Calculated properties

Crystal  Space group  Method  Result
zirconium ruthenium oxide (Zr6RuO)  No. 2  DFT-r2SCAN  ε_2^inter(3 eV) 18; ε_2^inter(5 eV) 9.0
SrMg2In intermetallic  No. 63  DFT-r2SCAN  ε_2^inter(3 eV) 10; ε_2^inter(5 eV) 2.4
AgZn2Al intermetallic  No. 47  DFT-r2SCAN  ε_2^inter(0.5 eV) 88; ε_2^inter(0.75 eV) 63; ε_2^inter(1 eV) 67; ε_2^inter(1.25 eV) 50; ε_2^inter(1.5 eV) 40; ε_2^inter(2 eV) 24
La5Cu2Au5 intermetallic  No. 12  DFT-r2SCAN  ε_2^inter(0.5 eV) 103; ε_2^inter(0.75 eV) 58; ε_2^inter(1 eV) 42; ε_2^inter(1.25 eV) 30; ε_2^inter(1.5 eV) 22; ε_2^inter(2 eV) 12
Sc2ZrNi3 intermetallic  No. 65  DFT-r2SCAN  ε_2^inter(0.5 eV) 48; ε_2^inter(0.75 eV) 22; ε_2^inter(1 eV) 21; ε_2^inter(1.25 eV) 14; ε_2^inter(1.5 eV) 8.8; ε_2^inter(2 eV) 9.6
Heusler FeCo2Si  -  DFT-r2SCAN  ε_2^inter(3 eV) 11; ε_2^inter(5 eV) 6.2
MgCu3 intermetallic  No. 221  DFT-r2SCAN  ε_2^inter(0.5 eV) 22; ε_2^inter(0.75 eV) 6.3; ε_2^inter(1 eV) 3.2; ε_2^inter(1.25 eV) 2.1; ε_2^inter(1.5 eV) 1.7; ε_2^inter(2 eV) 2.5
LaIr3Pd2 intermetallic  No. 191  DFT-r2SCAN  ε_2^inter(3 eV) 13; ε_2^inter(5 eV) 7.6
ScNbFe2 intermetallic  No. 225  DFT-r2SCAN  ε_2^inter(0.5 eV) 64; ε_2^inter(0.75 eV) 49; ε_2^inter(1 eV) 42; ε_2^inter(1.25 eV) 37; ε_2^inter(1.5 eV) 34; ε_2^inter(2 eV) 26
CaMg2Ga2 intermetallic  No. 139  DFT-r2SCAN  ε_2^inter(0.5 eV) 25; ε_2^inter(0.75 eV) 15; ε_2^inter(1 eV) 12; ε_2^inter(1.25 eV) 17; ε_2^inter(1.5 eV) 35; ε_2^inter(2 eV) 16
LaCu12Be intermetallic  No. 226  DFT-r2SCAN  ε_2^inter(0.5 eV) 118; ε_2^inter(0.75 eV) 70; ε_2^inter(1 eV) 38; ε_2^inter(1.25 eV) 27; ε_2^inter(1.5 eV) 22; ε_2^inter(2 eV) 11
MgAgAl intermetallic  No. 38  DFT-r2SCAN  ε_2^inter(0.5 eV) 147; ε_2^inter(0.75 eV) 91; ε_2^inter(1 eV) 67; ε_2^inter(1.25 eV) 58; ε_2^inter(1.5 eV) 43; ε_2^inter(2 eV) 25
neodymium zinc germanide (Nd2Zn6Ge3)  No. 189  DFT-r2SCAN  ε_2^inter(3 eV) 22; ε_2^inter(5 eV) 8.2
La8PdCu2 intermetallic  No. 12  DFT-r2SCAN  ε_2^inter(0.5 eV) 92; ε_2^inter(0.75 eV) 63; ε_2^inter(1 eV) 49; ε_2^inter(1.25 eV) 39; ε_2^inter(1.5 eV) 35; ε_2^inter(2 eV) 22
Fe5Sn intermetallic  No. 65  DFT-r2SCAN  ε_2^inter(0.5 eV) 48; ε_2^inter(0.75 eV) 30; ε_2^inter(1 eV) 23; ε_2^inter(1.25 eV) 22; ε_2^inter(1.5 eV) 21; ε_2^inter(2 eV) 17
niobium palladium phosphide (NbPdP)  No. 62  DFT-r2SCAN  ε_2^inter(0.5 eV) 74; ε_2^inter(0.75 eV) 48; ε_2^inter(1 eV) 35; ε_2^inter(1.25 eV) 28; ε_2^inter(1.5 eV) 24; ε_2^inter(2 eV) 20